Computed values

Compound  System  Functional  Remark  Axial ¹⁹⁵Pt hyperfine coupling b (A∥ = a + 2b) [MHz]
silicon  Pt substitutional, charge +1, spin 1/2, about C3v symmetry, nucleus: Pt with 4 Si at 2.36 to 2.37 Å, part of the defect, 2.37 Å from the atom with the most spin  r2SCAN on HSE06 geometries  transition-metal guests' couplings missed their lab check; the orbital term is left out, and may be large; in a test radical the isotropic part was over 25% off the all-electron value  262